DFT results

Crystal  Symmetry  Case  Functional  Remark  Calculated VBM–CBM gap [eV]
La2NiAgZn  P21/m  (001) surface, 6.9 Å film  HSE06  -  0.0
Ge3Sn5  #42  -  PBEsol  -  0.0
Ti3AgS6(11-20) surface  #148  t_film = 8.8 Å  PBEsol  -  0.0
MgAg2GeS4  I-4  (100) surface, 5.6 Å film  vdW-DF3-opt2  -  1.7
Cs2Y2S3Te  P3m1  (11-20) surface, 4.1 Å film  HSE06  -  3.2
Co3Ni2Al5  P4/mmm  (110) surface, 8.0 Å film  HSE06  -  0.0
SrPdZnSn2  -  (100) film, about 9 Å thick (on the ordered crystal's own axes), with Ni for the outermost Pd  HSE12s+SOC  -  0.0
Ca2Ni  Cmcm  (100) surface, 8.3 Å film  HSE06  -  0.0
RaSnF6(11-20) surface  #148  t_film = 11.3 Å  HISS+SOC  -  8.6
Hf2Ti3Ge4(010) surface  #14  t_film = 13.7 Å  r²SCAN+SOC  -  0.0
ZrAuZn2  Fm-3m  (110) surface, 4.5 Å film  r²SCAN+SOC  -  0.0
Sc2Zr2O7(110) surface  #12  t_film = 15.8 Å  r²SCAN+rVV10  doubtful: the cells may differ in a second way, such as a distortion that only some of them made, so their differences needn't come from the stated change  4.4